DFT results

According to HSE06@PBE, neutral V_O (next to 1 Cd, 1 Ga and 2 In) in CdInGaO4 (space group Imma, No. 74) (28 atoms per supercell) has a computed largest spacing between adjacent energy levels near the Fermi level of 0.974 eV and a computed gap between the highest occupied and lowest unoccupied levels of 0.974 eV. At the DFT (PBE) level, the (11-20) facet of ordered AlP0.4As0.6 (space group R3m, No. 160) (6.0 Å thick) shows an EA of 5.06 eV. According to r2SCAN meta-GGA, the (11-20) facet of CoAuTl2Al2 (space group R-3m, No. 166) (8.4 Å thick) has an average DOS within approximately ±0.2 eV of the Fermi level of 0.587 states/eV per atom. At the DFT (PBE) level, the (010) surface of Al3InP2Sb2 (space group Cm) (8.4 Å film) shows a computed band gap of 1.12 eV. At the DFT (PBEsol) level, neutral Sc_Si in thortveitite-type Sc2Si2O7 (33-atom supercell, referenced to the pure elements) shows a formation enthalpy of 2.70 eV. At the DFT (PBE) level, ordered Si0.5Ge0.5C (space group P-4m2, No. 115) shows a highest Γ-point phonon frequency of the simulation cell of 776.0 cm-1 and an excess enthalpy over a mechanical mixture of F-43m SiC and F-43m GeC of 8.605 meV atom⁻¹. According to DFT (PBEsol), the (001) facet of NaO3Cl (space group P2_1/m, No. 11) (6.2 Å thick) has an EA of 1.38 eV. According to vdW-DF2, PdNi (space group R-3m, No. 166) has a computed band gap of 0.00 eV. According to DFT-LDA, neutral V_Th in ThSiS (space group I4/mmm, No. 139) (30-atom supercell, referenced to the pure elements) (remark: doubtful: it includes the strain energy of another functional's geometry) has a formation enthalpy of 5.39 eV. At the HSE06@PBE level, Mg2Zn3CdO6 (space group Cm, No. 8) shows a computed band gap of 2.87 eV. According to PW91, Na2TaNbO6 (space group R3, No. 146) (remark: doubtful: it includes the strain energy of another functional's geometry) has a ΔEf of -2.63 eV per atom. According to DFT (PBEsol), HfCoNiSi2 (space group I-4m2) has an average DOS within approximately ±0.4 eV of the Fermi level of 0.642 states/eV per atom, a spin polarisation of the electronic states near the Fermi level of 0.67 % and a highest spin moment of any atom of 0.288 μB.